DFT results

Within r2SCAN+rVV10, a surface Ru atom (bonded to H and 9 Ru; level with the adsorbate-free surface's top heavy atom; one of 6 alike) beside the adsorbed product of the step H2 → H* + H* (H2 dissociates at a bond to H) on clean Ru(0001) (adsorbed at an areal density of 0.99/nm²) (remark: the product may have lower forms) is found to have a bond length Ru-H of 1.89 Å, a shortest bond length Ru-Ru of 2.59 Å and a longest bond length Ru-Ru of 2.73 Å.